First-principles data

transition-state theory on RPBE with r²SCAN+rVV10's prefactor predicts that an isolated Ir adatom on Cu(111) under 3% biaxial compressive strain (remark: not checked against measurements) has an adatom hop rate per path along the easy diffusion direction at 25 °C of 3.5e+10 s⁻¹ and an adatom hop rate per path along the easy diffusion direction at 100 °C of 7.8e+10 s⁻¹.
transition-state theory on r²SCAN+rVV10 gives a single Ru adatom on Ru(0001) with Ti in a quarter of its top layer (remark: not checked against measurements; the added element's arrangement is assumed) an adatom hop rate per path along the easy diffusion direction at 25 °C of 5.6 s⁻¹, an adatom hop rate per path along the easy diffusion direction at 100 °C of 1300 s⁻¹, an adatom hop rate per path along the easy diffusion direction at 250 °C of 690000 s⁻¹ and an adatom hop rate per path along the easy diffusion direction at 400 °C of 2.2e+07 s⁻¹.